DFT results

According to DFT (PBE), Cr₃AlB₄ (space group No. 47) has a formation energy of -0.4 eV/atom.
At the DFT (PBEsol) level, SnGe2O6 (space group C222) shows a cell length a of 5.513 Å, a cell length b of 9.810 Å, a c-axis length of 6.154 Å, a crystal density of 3.592 g/cc and a mean nearest-neighbour distance of 1.774 Å.